DFT results

DFT (PBEsol) gives Si-doped wurtzite Al0.75Sc0.25N with Si on 6.25% of cation sites and charge-compensating vacancies on 2.08% of cation sites ((0001) film, -3% biaxial strain, one Al32Sc12Si3N48 SQS) (remark: not checked against measurements) a clamped static relative permittivity perpendicular to the c axis of 9.63 and a static dielectric constant along c at fixed strain of 12.00.
r²SCAN+rVV10 predicts that defective WZ Ga0.75Sc0.25N ([V_cation] = 4.17% of cation sites, [V_N] = 4.17% of N sites, mutually compensating) (zero pressure, one Ga34Sc12N46 SQS) (remark: not checked against measurements) has a clamped static relative permittivity perpendicular to the c axis of 11.68 and a static dielectric constant along c at fixed strain of 13.36.
HSE06 hybrid DFT gives Li and P co-doped wurtzite AlN (16.7% and 16.7% of cation sites, respectively) (zero pressure, one Al32Li8P8N48 SQS) a clamped static relative permittivity perpendicular to the c axis of 10.50 and a static dielectric constant along c at fixed strain of 11.48.
DFT (PBEsol) gives wurtzite GaN with Y on 16.7% of the cation sites ((0001) film at -1% biaxial strain, one quasi-random Ga40Y8N48 cell) (remark: not checked against measurements) a clamped static relative permittivity perpendicular to the c axis of 11.02 and a static dielectric constant along c at fixed strain of 12.89.
r2SCAN meta-GGA gives wurtzite Al0.67Sc0.33N with 16.7% Y on the cation sublattice ((0001) film, -2% biaxial strain, one Al24Sc16Y8N48 SQS) (remark: not checked against measurements) a clamped static relative permittivity perpendicular to the c axis of 10.51 and a static dielectric constant along c at fixed strain of 13.95.
r²SCAN+rVV10 gives Mg and Ge co-doped wurtzite AlN (16.7% and 16.7% of cation sites, respectively) (zero pressure, one Al32Mg8Ge8N48 SQS) a clamped static relative permittivity perpendicular to the c axis of 8.25 and a static dielectric constant along c at fixed strain of 9.46.
r2SCAN meta-GGA gives wurtzite-structure AlN with 6.25% anion-site occupancy by oxygen and 2.08% charge-compensating metal-site vacancies ((0001) film, biaxial misfit strain 0%, Al47N45O3 computational cell) (remark: not checked against measurements) a clamped static relative permittivity perpendicular to the c axis of 7.57 and a static dielectric constant along c at fixed strain of 9.23.
HSE06 hybrid DFT predicts that wurtzite GaN with 25% B on the cation sublattice (zero pressure, one Ga36B12N48 SQS) (remark: not checked against measurements) has a clamped static relative permittivity perpendicular to the c axis of 9.62 and a static dielectric constant along c at fixed strain of 11.63.
r²SCAN+rVV10 predicts that hexagonal wurtzite Al0.67Sc0.33N having Be on 12.5% of its cation sites and compensating vacancies on 4.17% of its N sites (zero pressure, one Al26Sc16Be6N46 SQS) has a clamped static relative permittivity perpendicular to the c axis of 9.80 and a static dielectric constant along c at fixed strain of 15.32.
HSE06 hybrid DFT predicts that wurtzite GaN with B on 12.5% of the cation sites (stress-free, one quasi-random Ga42B6N48 cell) (remark: not checked against measurements) has a clamped static relative permittivity perpendicular to the c axis of 9.62 and a static dielectric constant along c at fixed strain of 10.96.
r2SCAN meta-GGA gives wurtzite Al0.67Sc0.33N with 16.7% B on the cation sublattice (zero pressure, one Al24Sc16B8N48 SQS) a clamped static relative permittivity perpendicular to the c axis of 11.32 and a static dielectric constant along c at fixed strain of 16.55.
DFT-LDA predicts that wurtzite AlN with Sr on 4.17% of the cation sites and Ti on 4.17% of the cation sites (stress-free, one quasi-random Al44Sr2Ti2N48 cell) has a clamped static relative permittivity perpendicular to the c axis of 8.85 and a static dielectric constant along c at fixed strain of 11.21.
r2SCAN meta-GGA predicts that wurtzite GaN with 33.3% La on the cation sublattice ((0001) film, -3% biaxial strain, one Ga32La16N48 SQS) (remark: not checked against measurements) has a clamped static relative permittivity perpendicular to the c axis of 17.25 and a static dielectric constant along c at fixed strain of 20.25.
r²SCAN+rVV10 gives Zn and Si co-doped wurtzite AlN (16.7% and 16.7% of cation sites, respectively) ((0001) film, 0% biaxial strain, one Al32Zn8Si8N48 SQS) (remark: not checked against measurements) a clamped static relative permittivity perpendicular to the c axis of 8.52 and a static dielectric constant along c at fixed strain of 9.68.
r²SCAN+rVV10 predicts that wurtzite GaN with 41.7% Sc on the cation sublattice ((0001) film, +2% biaxial strain, one Ga28Sc20N48 SQS) (remark: not checked against measurements) has a clamped static relative permittivity perpendicular to the c axis of 11.32 and a static dielectric constant along c at fixed strain of 15.99.
HSE06 hybrid DFT predicts that wurtzite Al0.67Sc0.33N with substitutional Hf (2.08% of cations) and substitutional C (2.08% of anions) (zero pressure, one Al31Sc16HfCN47 SQS) has a clamped static relative permittivity perpendicular to the c axis of 9.43 and a static dielectric constant along c at fixed strain of 13.70.
DFT (PBEsol) gives wurtzite AlN with Lu on 8.33% of the cation sites ((0001) film at 0% biaxial strain, one quasi-random Al44Lu4N48 cell) (remark: not checked against measurements) a clamped static relative permittivity perpendicular to the c axis of 8.70 and a static dielectric constant along c at fixed strain of 10.60.
DFT (PBEsol) predicts that Mg and Ge co-doped wurtzite GaN (25% and 25% of cation sites, respectively) (zero pressure, one Ga24Mg12Ge12N48 SQS) (remark: not checked against measurements) has a clamped static relative permittivity perpendicular to the c axis of 10.29 and a static dielectric constant along c at fixed strain of 11.31.
DFT (PBEsol) gives Li and Si co-doped wurtzite GaN (2.08% and 4.17% of cation sites, respectively) (zero pressure, one Ga45Si2LiN48 SQS) (remark: not checked against measurements) a clamped static relative permittivity perpendicular to the c axis of 10.17 and a static dielectric constant along c at fixed strain of 11.28.
HSE06 hybrid DFT predicts that wurtzite GaN with 16.7% Lu on the cation sublattice (zero pressure, one Ga40Lu8N48 SQS) (remark: not checked against measurements) has a clamped static relative permittivity perpendicular to the c axis of 9.78 and a static dielectric constant along c at fixed strain of 11.47.
DFT-LDA gives Mg and Sn co-doped wurtzite GaN (25% and 25% of cation sites, respectively) (zero pressure, one Ga24Mg12Sn12N48 SQS) (remark: not checked against measurements; the gap is narrow, which makes responses unsure) a clamped static relative permittivity perpendicular to the c axis of 10.92 and a static dielectric constant along c at fixed strain of 12.32.
DFT-LDA predicts that wurtzite GaN with 4.17% Yb on the cation sublattice (zero pressure, one Ga46Yb2N48 SQS) (remark: not checked against measurements) has a clamped static relative permittivity perpendicular to the c axis of 9.89 and a static dielectric constant along c at fixed strain of 10.97.
r2SCAN meta-GGA gives wurtzite AlN with La on 8.33% of the cation sites ((0001) film at -3% biaxial strain, one quasi-random Al44La4N48 cell) (remark: not checked against measurements) a clamped static relative permittivity perpendicular to the c axis of 9.08 and a static dielectric constant along c at fixed strain of 10.97.
r²SCAN+rVV10 gives wurtzite AlN with Zn on 8.33% of the cation sites and O on 8.33% of the anion sites (stress-free, one quasi-random Al44Zn4N44O4 cell) a clamped static relative permittivity perpendicular to the c axis of 7.91 and a static dielectric constant along c at fixed strain of 9.28.